With transition-state theory on r2SCAN+rVV10, we obtain for the reaction O-H* + AlMe2(OiPr) → O-AlMe2* + iPrOH (AlMe2(OiPr) = isopropoxodimethylaluminium) on non-crystalline Al₂O₃ with 7.2 surface OH groups per square nanometer (1.11 nm² cell, gas at 10 Pa) (remark: this method missed its lab check on sticking probabilities; an unconfirmed saddle; includes a surface proton's move; one patch of a glass that a learned potential made; the slab has a lower form; with estimated vibrations) an Arrhenius parameter E_a for the rate constant from the adsorbed state at 250 °C of 0.25 eV, a log10 of the attempt frequency for reaction from the adsorbed state in s⁻¹ at 250 °C of 13.7, a log10[k(250 °C)/s⁻¹] for the adsorbed precursor state reacting of 11.3 and a log10 k_r (reverse reaction, k_r in s⁻¹) at 250 °C of 12.7.
Calculations on the reaction O-H* + Hf(NMe2)4 → O-Hf(NMe2)3* + HNMe2 (Hf(NMe2)4 = tetrakis(dimethylamido)hafnium) at a full inhibitor layer of trimethoxy(phenyl)silane (bound by SiPh(OMe)3 + H* → SiC8H11O2* + CH4O; 2.1 per nm²) on amorphous SiO2 with 4.1 OH per nm² (1.45 nm² cell, gas at 10 Pa) with transition-state theory on rev-vdW-DF2//r2SCAN+rVV10 (remark: not checked against measurements; one patch of a glass that a learned potential made; the slab has a lower form; the top may be a constrained point on the way into the layer; with estimated vibrations) yield an Arrhenius parameter E_a for the rate constant from the adsorbed state at 250 °C of 0.86 eV, a log10[k(250 °C)/s⁻¹] for the adsorbed precursor state reacting of 0.1, a log10 k_r (reverse reaction, k_r in s⁻¹) at 250 °C of 3.9 and a log10 of the reaction probability at 250 °C of -12.6.
Calculations on the reaction O-H* + Hf(NMe2)4 → O-Hf(NMe2)3* + HNMe2 (Hf(NMe2)4 = tetrakis(dimethylamido)hafnium) at a full inhibitor layer of acetic acid (bound by AcOH + OH* → C2H3O2* + H2O; 4.1 per nm²), less one molecule per cell, on OH-terminated a-MoO₃ (4.1 OH/nm²) as a model for molybdenum native oxide (1.46 nm² cell, gas at 10 Pa) with transition-state theory on HSE06-D3(BJ)//r2SCAN+rVV10 (remark: not checked against measurements; a structure isn't fully relaxed; from a constrained structure, not a true saddle; its electronic state is in doubt; one patch of a glass that a learned potential made; the reference layer relaxed to a lower form; the true top may be higher; with estimated vibrations) yield an Arrhenius parameter E_a for the rate constant from the adsorbed state at 250 °C of 0.21 eV, a log10[k(250 °C)/s⁻¹] for the adsorbed precursor state reacting of 11.1, a log10 k_r (reverse reaction, k_r in s⁻¹) at 250 °C of 4.6 and a log10 of the reaction probability at 250 °C of 0.0.
Calculations on the reaction [C2H6N]* + Ru(dmbd)(CO)3 → [C2H6N]Ru(dmbd)(CO)2* + CO (Ru(dmbd)(CO)3 = tricarbonyl(2,3-dimethylbutadiene)ruthenium) at a full inhibitor layer of bis(dimethylamino)dimethylsilane (bound by SiMe2(NMe2)2 → SiC4H12N* + C2H6N*; 1.1 per nm²) on bare (100) face of TiN (1.78 nm² cell, gas at 10 Pa) with transition-state theory on rev-vdW-DF2//r2SCAN+rVV10 (remark: not checked against measurements; from a constrained structure, not a true saddle; its electronic state is in doubt; with estimated vibrations) yield an Arrhenius parameter E_a for the rate constant from the adsorbed state at 250 °C of 1.88 eV, a log10[k(250 °C)/s⁻¹] for the adsorbed precursor state reacting of -5.0, a log10 k_r (reverse reaction, k_r in s⁻¹) at 250 °C of 7.5 and a log10 of the reaction probability at 250 °C of -20.3.
With transition-state theory on optB88-vdW//r2SCAN+rVV10, we obtain for the reaction Ru(tmm)(CO)3 → Ru(tmm)(CO)2* + CO* (Ru(tmm)(CO)3 = tricarbonyl(trimethylenemethane)ruthenium) at a full inhibitor layer of pyridine (bound by pyridine → C5H4N* + H*; 3.8 per nm²) on bare C54 TiSi₂(001) surface (1.57 nm² cell, gas at 10 Pa) (remark: not checked against measurements; from a constrained structure, not a true saddle; the slab has a lower form; the top may be a constrained point on the way into the layer; with estimated vibrations) an Arrhenius parameter E_a for the rate constant from the adsorbed state at 250 °C of 2.54 eV, a log10[k(250 °C)/s⁻¹] for the adsorbed precursor state reacting of -13.0, a log10 k_r (reverse reaction, k_r in s⁻¹) at 250 °C of -8.8 and a log10 of the reaction probability at 250 °C of -23.8.
Calculations on the reaction RuO4 → RuO3* + O* at a full inhibitor layer of acetylacetone (enol) (bound by Hacac → C5H7O2* + ½ H2; 2.7 per nm²) on clean copper (111) surface (1.48 nm² cell, gas at 10 Pa) with transition-state theory on r2SCAN+rVV10 (remark: not checked against measurements; the inhibitors move aside, over an unknown barrier; with estimated vibrations) yield an Arrhenius parameter E_a for the rate constant from the adsorbed state at 250 °C of 0.65 eV, a log10 of the attempt frequency for reaction from the adsorbed state in s⁻¹ at 250 °C of 13.2, a log10[k(250 °C)/s⁻¹] for the adsorbed precursor state reacting of 6.9, a log10 k_r (reverse reaction, k_r in s⁻¹) at 250 °C of 11.0 and a log10 of the forward turnover frequency in s⁻¹ at 250 °C, neglecting the reverse reaction of 4.3.
Calculations on the reaction MoO2Cl2 → MoO2Cl2* (between the inhibitors) at a full inhibitor layer of butanal (bound by butanal → C4H7O* + ½ H2; 5.9 per nm²) on bare Mo(110) (1.54 nm² cell, gas at 10 Pa) with transition-state theory on rev-vdW-DF2//r2SCAN+rVV10 (remark: not checked against measurements; from a constrained structure, not a true saddle; the adsorbed precursor is ionized, so this holds only at about one per cell; the top may be a constrained point on the way into the layer; with estimated vibrations) yield an Arrhenius parameter E_a for the rate constant from the adsorbed state at 400 °C of 1.41 eV and a log10[k(400 °C)/s⁻¹] for the adsorbed precursor state reacting of 1.3.
Calculations on the reaction [CO2]H* + RuO4 → [CO2]ORuO2(OH)* at a full inhibitor layer of HCOOH (bound by HCOOH + NH2* → CHO2* + NH3; 4.3 per nm²) on amorphous Si3N4 with 4.3 NH2 and 4.3 NH per nm² (1.16 nm² cell, gas at 10 Pa) with transition-state theory on rev-vdW-DF2//r2SCAN+rVV10 (remark: not checked against measurements; its edge-sharing tetrahedra may be unusually reactive; one patch of a glass that a learned potential made; the slab has a lower form; with estimated vibrations) yield an Arrhenius parameter E_a for the rate constant from the adsorbed state at 250 °C of 0.65 eV, a log10[k(250 °C)/s⁻¹] for the adsorbed precursor state reacting of 4.9, a log10 k_r (reverse reaction, k_r in s⁻¹) at 250 °C of -7.1 and a log10 of the reaction probability at 250 °C of -7.3.
With transition-state theory on r2SCAN+rVV10, we obtain for the reaction Ru(chd)(CO)3 → Ru(chd)(CO)2* + CO* (Ru(chd)(CO)3 = tricarbonyl(1,3-cyclohexadiene)ruthenium) at a full inhibitor layer of butanethiol (bound by BuSH → C4H9S* + ½ H2; 5.7 per nm²) on clean ruthenium (0001) surface (1.57 nm² cell, gas at 10 Pa) (remark: not checked against measurements; from a constrained structure, not a true saddle; the inhibitors move aside, over an unknown barrier; the top may be a constrained point on the way into the layer; with estimated vibrations) an Arrhenius parameter E_a for the rate constant from the adsorbed state at 250 °C of 3.40 eV, a log10 of the attempt frequency for reaction from the adsorbed state in s⁻¹ at 250 °C of 12.1, a log10[k(250 °C)/s⁻¹] for the adsorbed precursor state reacting of -20.7 and a log10 of the reaction probability at 250 °C of -35.3.
With transition-state theory on optB88-vdW//r2SCAN+rVV10, we obtain for the reaction iPrOH → OiPr* + H* (by O-H scission; iPrOH = isopropanol) on bare W(110) (1.13 nm² cell, gas at 10 Pa) (remark: r2SCAN+rVV10 missed its lab check on sticking probabilities) an Arrhenius parameter E_a for the rate constant from the adsorbed state at 250 °C of 0.18 eV, a log10[k(250 °C)/s⁻¹] for the adsorbed precursor state reacting of 10.6, a log10 k_r (reverse reaction, k_r in s⁻¹) at 250 °C of -3.8 and a log10 of the reaction probability at 250 °C of 0.0.
With transition-state theory on rev-vdW-DF2//r2SCAN+rVV10, we obtain for the reaction [C5H13O2Si]* + Ru(tmm)(CO)3 → [C5H13O2Si]Ru(tmm)(CO)2* + CO (Ru(tmm)(CO)3 = tricarbonyl(trimethylenemethane)ruthenium) at a full inhibitor layer of trimethoxy(propyl)silane (bound by Si(nPr)(OMe)3 + H* → SiC5H13O2* + CH4O; 2.5 per nm²) on non-crystalline HfO₂ with 6.7 surface OH groups per square nanometer (1.19 nm² cell, gas at 10 Pa) (remark: not checked against measurements; one patch of a glass that a learned potential made; with estimated vibrations) an Arrhenius parameter E_a for the rate constant from the adsorbed state at 250 °C of 1.83 eV, a log10[k(250 °C)/s⁻¹] for the adsorbed precursor state reacting of -4.4, a log10 k_r (reverse reaction, k_r in s⁻¹) at 250 °C of 11.4 and a log10 of the reaction probability at 250 °C of -18.9.
With transition-state theory on HSE06-D3(BJ)//r2SCAN+rVV10, we obtain for the reaction O-H* + Hf(NMe2)4 → O-Hf(NMe2)3* + HNMe2 (Hf(NMe2)4 = tetrakis(dimethylamido)hafnium) at a full inhibitor layer of bis(dimethylamino)dimethylsilane (bound by SiMe2(NMe2)2 + H* → SiC4H12N* + C2H7N; 2.0 per nm²) on non-crystalline TiO₂ with 4.1 surface OH groups per square nanometer (1.46 nm² cell, gas at 10 Pa) (remark: not checked against measurements; from a constrained structure, not a true saddle; one patch of a glass that a learned potential made; the true top may be higher; with estimated vibrations) an Arrhenius parameter E_a for the rate constant from the adsorbed state at 250 °C of 0.75 eV, a log10[k(250 °C)/s⁻¹] for the adsorbed precursor state reacting of 2.0, a log10 k_r (reverse reaction, k_r in s⁻¹) at 250 °C of 1.0 and a log10 of the reaction probability at 250 °C of -8.5.